{"formula": "SiC2O6", "sg": "C222", "xc": "PBE+D3", "remark": "doubtful: it includes the strain energy of another functional's geometry", "formation energy [eV/atom]": -1.36}
{"formula": "Cd2Hg2Zn4P4BrCl3", "sg": "Fmm2", "xc": "PET-OMAD-S (machine-learned potential)", "formation energy [eV/atom]": -0.41}
{"formula": "Cs2AgInBrCl5", "sg": "I4mm", "xc": "PBEsol", "formation energy [eV/atom]": -1.41}
{"formula": "Ga5AlN4P2", "sg": "Cm", "xc": "PET-MAD-S 1.6+D3(BJ) (machine-learned potential)", "formation energy [eV/atom]": -0.56}
{"formula": "monoclinic BaBiO3", "sg": "C2/m", "xc": "SevenNet-l3i5 (machine-learned potential)", "formation energy [eV/atom]": -1.82}
{"formula": "Y2CSe", "sg": "R-3m", "xc": "MACE-MPA-0 (machine-learned potential)", "formation energy [eV/atom]": -1.21}
{"formula": "Li3AgH4F8", "sg": "R-3m", "xc": "PBEsol", "formation energy [eV/atom]": -2.08}
{"formula": "SnGe3O8", "sg": "P2/m", "xc": "SevenNet-0 (machine-learned potential)", "formation energy [eV/atom]": -1.64}
{"formula": "W2S3Se", "sg": "Pm", "case": "atomically thin sheet, 1-layer-thick film", "xc": "PBE+D3(BJ)", "formation energy [eV/atom]": -0.74}
{"formula": "Hg2ZnSeTe2", "sg": "Imm2", "xc": "PET-MAD-S 1.6 (machine-learned potential)", "formation energy [eV/atom]": -0.37}
{"formula": "LiCuS", "sg": "P4_2/mmc", "xc": "PBE+D3", "remark": "doubtful: it includes the strain energy of another functional's geometry", "formation energy [eV/atom]": -0.82}
{"formula": "Ca4Ti2SiGeO12", "sg": "I4/mmm", "xc": "PBE", "remark": "doubtful: it includes the strain energy of another functional's geometry", "formation energy [eV/atom]": -2.75}
{"formula": "CsRbNi2Cl6", "sg": "P-6m2", "xc": "rSCAN", "remark": "doubtful: it includes the strain energy of another functional's geometry", "formation energy [eV/atom]": -1.55}
{"formula": "Hf3TaNb2N6", "sg": "P3m1", "xc": "PBEsol", "remark": "doubtful: it includes the strain energy of another functional's geometry", "formation energy [eV/atom]": -1.61}
{"formula": "scandium tantalate", "sg": "Pc", "xc": "PBEsol", "formation energy [eV/atom]": -3.28}
{"formula": "α-lead(II) oxide", "case": "atomically thin sheet, 1-layer-thick film", "xc": "rev-vdW-DF2", "formation energy [eV/atom]": -1.18}